Simulation summary

Calculations on Lu₂Ga₂P₂SbAs [Pmm2] with GGA-PBE yield a density ρ of 5.535 g cm⁻³, a mean nearest-neighbor separation of 2.546 angstrom, a unit-cell parameter a of 4.122 angstrom, a lattice parameter b of 4.318 angstrom, a c-axis lattice parameter of 12.61 angstrom and a mean Lu-site bond distance (CN = 4) of 2.747 angstrom.
Calculations on HfTaV₄N₆ [P3m1] (-0.8% equibiaxial strain in (101̄0)) with DFT-LDA yield a calculated band gap of 0.0 eV.